When a substitutional Ti impurity at the Al site next to a substitutional Li impurity at the Al site in AlN (charge -2, spin 1/2, about Cs symmetry, nucleus: Al with 4 N at 1.85 to 1.90 Å, 3.21 Å from the atom with the most spin, mean of 2 alike) is calculated with DD-PBE0 on HSE06 geometries (remark: the isotropic part lacks core polarization), the isotropic component of the aluminum-27 hyperfine interaction is 9.15 MHz and the ²⁷Al anisotropic hyperfine constant b (A∥ = a + 2b) is 0.87 MHz.